Computed values

Within DFT-PBE, Ag2CuTeS3I (space group Cm) is found to have a mean distance from Ag to its 4 nearest neighbours of 2.685 Å.
Within DFT-PBEsol, the (001) surface of rock-salt SrS (space group Fm-3m) (14.8 Å film) (remark: doubtful: it includes the strain energy of another functional's geometry) is found to have a surface energy of 0.43 J/m2.